Q: What does HSE give for Si_2O≡Si dangling bond near the Si(001)/HfSiO<sub>4</sub> interface (0.7 Å into the Si from interface 1, the upper (001) face of Si against HfSiO4, total charge -1, reaction: Si-H + H in a bond of the channel → bare Si + H2) (remark: one path at one site in one model; the bonds that change differ from those named; this method missed its lab check)?
A: The backward barrier is 0.20 eV.